First-principles data

1. Rh-Pt-Al compound RhPt₆Al (P4/mmm): DFT (r2SCAN) imaginary part of the dielectric constant due to interband transitions at 0.5 eV 114, imaginary part of the dielectric constant due to interband transitions at 0.75 eV 68, imaginary part of the dielectric constant due to interband transitions at 1 eV 49, imaginary part of the dielectric constant due to interband transitions at 1.25 eV 42, imaginary part of the dielectric constant due to interband transitions at 1.5 eV 37, imaginary part of the dielectric constant due to interband transitions at 2 eV 27
2. La-Pt-Al compound LaPt₂Al₃ (P6/mmm): DFT (r2SCAN) imaginary part of the dielectric constant due to interband transitions at 3 eV 7.9, imaginary part of the dielectric constant due to interband transitions at 5 eV 8.5
3. CaAg2P2 (I4/mmm): DFT (r2SCAN) imaginary part of the dielectric constant due to interband transitions at 3 eV 9.0, imaginary part of the dielectric constant due to interband transitions at 5 eV 10
4. Mg5PdPt4 (P4/mmm): DFT (r2SCAN) imaginary part of the dielectric constant due to interband transitions at 0.5 eV 15, imaginary part of the dielectric constant due to interband transitions at 0.75 eV 21, imaginary part of the dielectric constant due to interband transitions at 1 eV 26, imaginary part of the dielectric constant due to interband transitions at 1.25 eV 24, imaginary part of the dielectric constant due to interband transitions at 1.5 eV 21, imaginary part of the dielectric constant due to interband transitions at 2 eV 14
5. Ni-Ir compound Ni₂Ir (Cmcm): DFT (r2SCAN) imaginary part of the dielectric constant due to interband transitions at 0.5 eV 122, imaginary part of the dielectric constant due to interband transitions at 0.75 eV 87, imaginary part of the dielectric constant due to interband transitions at 1 eV 70, imaginary part of the dielectric constant due to interband transitions at 1.25 eV 55, imaginary part of the dielectric constant due to interband transitions at 1.5 eV 47, imaginary part of the dielectric constant due to interband transitions at 2 eV 32
6. MoNi9In2 (P4/mmm): DFT (r2SCAN) imaginary part of the dielectric constant due to interband transitions at 0.5 eV 65, imaginary part of the dielectric constant due to interband transitions at 0.75 eV 75, imaginary part of the dielectric constant due to interband transitions at 1 eV 87, imaginary part of the dielectric constant due to interband transitions at 1.25 eV 64, imaginary part of the dielectric constant due to interband transitions at 1.5 eV 43, imaginary part of the dielectric constant due to interband transitions at 2 eV 28
7. Y-Au-Al compound Y₂Au₇Al₁₂ (P3̄): DFT (r2SCAN) imaginary part of the dielectric constant due to interband transitions at 3 eV 16, imaginary part of the dielectric constant due to interband transitions at 5 eV 5.5
8. Sc4Pt5In (P4/mmm): DFT (r2SCAN) imaginary part of the dielectric constant due to interband transitions at 3 eV 5.3, imaginary part of the dielectric constant due to interband transitions at 5 eV 15
9. rubidium lanthanum thorium sulfide (Rb₂LaThS₄) (P2/m): r2SCAN+rVV10 imaginary part of the dielectric constant due to interband transitions at 3 eV 0.47, imaginary part of the dielectric constant due to interband transitions at 5 eV 6.5
10. strontium palladium silver antimonide (Sr₂Pd₃AgSb₄) (P4̄m2): DFT (r2SCAN) imaginary part of the dielectric constant due to interband transitions at 3 eV 9.3, imaginary part of the dielectric constant due to interband transitions at 5 eV 7.5
11. titanium chromium phosphide (TiCrP) (P6̄2m): DFT (r2SCAN) imaginary part of the dielectric constant due to interband transitions at 3 eV 23, imaginary part of the dielectric constant due to interband transitions at 5 eV 6.7
12. Ba-Ni-In compound BaNi₂In (Pmma): DFT (r2SCAN) imaginary part of the dielectric constant due to interband transitions at 0.5 eV 55, imaginary part of the dielectric constant due to interband transitions at 0.75 eV 43, imaginary part of the dielectric constant due to interband transitions at 1 eV 27, imaginary part of the dielectric constant due to interband transitions at 1.25 eV 20, imaginary part of the dielectric constant due to interband transitions at 1.5 eV 17, imaginary part of the dielectric constant due to interband transitions at 2 eV 14
13. MnNi5Sb (P4/mmm): DFT (r2SCAN) imaginary part of the dielectric constant due to interband transitions at 0.5 eV 67, imaginary part of the dielectric constant due to interband transitions at 0.75 eV 55, imaginary part of the dielectric constant due to interband transitions at 1 eV 45, imaginary part of the dielectric constant due to interband transitions at 1.25 eV 46, imaginary part of the dielectric constant due to interband transitions at 1.5 eV 41, imaginary part of the dielectric constant due to interband transitions at 2 eV 24
14. palladium copper phosphide (Pd₆Cu₅P) (Immm): DFT (r2SCAN) imaginary part of the dielectric constant due to interband transitions at 3 eV 10, imaginary part of the dielectric constant due to interband transitions at 5 eV 5.6
15. calcium cobalt germanide (CaCo₄Ge₆) (I4̄2m): DFT (r2SCAN) imaginary part of the dielectric constant due to interband transitions at 0.5 eV 25, imaginary part of the dielectric constant due to interband transitions at 0.75 eV 13, imaginary part of the dielectric constant due to interband transitions at 1 eV 7.6, imaginary part of the dielectric constant due to interband transitions at 1.25 eV 9.3, imaginary part of the dielectric constant due to interband transitions at 1.5 eV 14, imaginary part of the dielectric constant due to interband transitions at 2 eV 23
16. Zr3NiIr2Ga3 (P-62m): DFT (r2SCAN) imaginary part of the dielectric constant due to interband transitions at 3 eV 19, imaginary part of the dielectric constant due to interband transitions at 5 eV 13
17. calcium silver zinc germanide (Ca₂AgZn₄Ge₃) (P4̄m2): DFT (r2SCAN) imaginary part of the dielectric constant due to interband transitions at 0.5 eV 20, imaginary part of the dielectric constant due to interband transitions at 0.75 eV 13, imaginary part of the dielectric constant due to interband transitions at 1 eV 17, imaginary part of the dielectric constant due to interband transitions at 1.25 eV 14, imaginary part of the dielectric constant due to interband transitions at 1.5 eV 19, imaginary part of the dielectric constant due to interband transitions at 2 eV 17
18. Mg-In compound Mg₅In₄ (P6₃/mcm): DFT (r2SCAN) imaginary part of the dielectric constant due to interband transitions at 3 eV 5.0, imaginary part of the dielectric constant due to interband transitions at 5 eV 0.99
19. ordered SrCuSb₀.₅As₀.₅ (P6̄m2): DFT (r2SCAN) imaginary part of the dielectric constant due to interband transitions at 3 eV 11, imaginary part of the dielectric constant due to interband transitions at 5 eV 5.2
20. hafnium gallium nitride (Hf₂GaN) (P6₃/mmc): DFT (r2SCAN) imaginary part of the dielectric constant due to interband transitions at 3 eV 17, imaginary part of the dielectric constant due to interband transitions at 5 eV 6.3
21. HfGeTe (P4/nmm): r2SCAN+rVV10 imaginary part of the dielectric constant due to interband transitions at 0.5 eV 47, imaginary part of the dielectric constant due to interband transitions at 0.75 eV 12, imaginary part of the dielectric constant due to interband transitions at 1 eV 6.5, imaginary part of the dielectric constant due to interband transitions at 1.25 eV 6.9, imaginary part of the dielectric constant due to interband transitions at 1.5 eV 7.4, imaginary part of the dielectric constant due to interband transitions at 2 eV 7.7
22. Ac-Pt-Pb compound AcPt₂Pb (Pmma): DFT (r2SCAN) imaginary part of the dielectric constant due to interband transitions at 3 eV 12, imaginary part of the dielectric constant due to interband transitions at 5 eV 7.9
23. Fe-Rh-Pt compound Fe₅Rh₂Pt (I4/mmm): DFT (r2SCAN) imaginary part of the dielectric constant due to interband transitions at 0.5 eV 57, imaginary part of the dielectric constant due to interband transitions at 0.75 eV 56, imaginary part of the dielectric constant due to interband transitions at 1 eV 39, imaginary part of the dielectric constant due to interband transitions at 1.25 eV 28, imaginary part of the dielectric constant due to interband transitions at 1.5 eV 23, imaginary part of the dielectric constant due to interband transitions at 2 eV 20
24. scandium zirconium carbide (ScZrC) (P2₁/c): DFT (r2SCAN) imaginary part of the dielectric constant due to interband transitions at 3 eV 6.9, imaginary part of the dielectric constant due to interband transitions at 5 eV 7.6